According to DD-RSH-CAM, scandium at the magnesium position (Sc(Mg)) in Mg3CdTe4 (P-43m) (chemically ordered alloy) has a nearest-neighbour Sc–Te distance, charge state +1 of 2.81 angstrom, an off-center displacement of Sc (charge state +1) of 0.01 angstrom, a nearest-neighbour Sc–Te distance, charge state 0 of 2.90 angstrom and an off-center displacement of Sc (charge state 0) of 0.00 angstrom.